Simulation summary

Calculations on TaMnFe2C (P4/mmm) with r2SCAN yield a site-averaged Mn spin moment (incl. induced contributions) of 0.75 Bohr magnetons and a site-averaged Fe spin moment (incl. induced contributions) of 1.39 Bohr magnetons.
With r2SCAN+rVV10 shifted to the HSE06 gap, we obtain for antimony thiophosphate (#20) an index of refraction along a at a wavelength of 589 nm of 2.75, a n (E ∥ b, λ = 589 nm) of 2.90 and a n (E ∥ c, λ = 589 nm) of 3.01.
With r2SCAN, we obtain for CeNiAsO (P4/nmm) a 5d-projected electron count per Ce site in the occupied bands of 1.5, a centre of gravity of the occupied Ce 5d states with respect to the Fermi energy of -4.50 eV, a 4f-projected electron count per Ce site in the occupied bands of 1.1, a centre of gravity of the occupied Ce 4f states with respect to the Fermi energy of -0.89 eV, a 3d-projected electron count per Ni site in the occupied bands of 8.9 and a centre of gravity of the occupied Ni 3d states with respect to the Fermi energy of -2.17 eV.
With r2SCAN, we obtain for TaNbAuC (R3m) a reflectivity (450 nm) of 47 %, a reflectivity (550 nm) of 50 %, a reflectivity (633 nm) of 51 % and a reflectivity (650 nm) of 52 %.
With r2SCAN+rVV10, we obtain for RbTlPu2Cl8 (P2/m) a hull distance of 107 meV/atom, a cohesive energy of 3.95 eV/atom, a D$_{calc}$ of 4.43 g cm⁻³ and a formation energy per atom including spin-orbit coupling of -2.147 eV/atom.
With r2SCAN, we obtain for Sc3Ru3BP2 (P-62m) a ρλ figure of merit along the worst transport axis of 198 ×10⁻¹⁶ Ω m².
With r2SCAN+rVV10, we obtain for alpha-selenium(IV) oxide a ratio of bulk modulus to shear modulus of 2.15, a compressional wave velocity of 3.47 km/s, a shear wave velocity of 1.86 km/s, an average elastic wave velocity v$_{m}$ of 2.07 km/s, a Debye temp. of 253 K and a lower limit of lattice thermal conductivity of 0.67 W m⁻¹ K⁻¹.
With r2SCAN, we obtain for Ca$_{2}$AuSi (#11) an interband imaginary permittivity ε″ at 3 eV of 8.4 and an interband imaginary permittivity ε″ at 5 eV of 5.1.
With r2SCAN+rVV10, we obtain for hafnium tritelluride (#11) a C$_{44}$ of 19.3 GPa, a C$_{55}$ of 8.0 GPa, a C$_{66}$ of 13.9 GPa, a C$_{15}$ of -2.4 GPa, a C$_{25}$ of 0.1 GPa and a C$_{35}$ of 0.3 GPa.
With r2SCAN, we obtain for Zn$_{3}$BeS$_{4}$ (#215) a conduction-band effective mass of 0.26 m0.
With HSE06, we obtain for CdZrWO6 (P42nm) a computed minimum direct energy gap of 3.81 eV, a computed E$_{gap}$ with SO coupling of 3.73 eV and a computed smallest direct gap including spin–orbit coupling (SOC) of 3.79 eV.
Calculations on LaFeO3 (P4mm) with r2SCAN+U yield an electron effective mass in the ab plane of 5.8 m0 and an effective mass of electrons along the crystallographic c axis of 5.9 m0.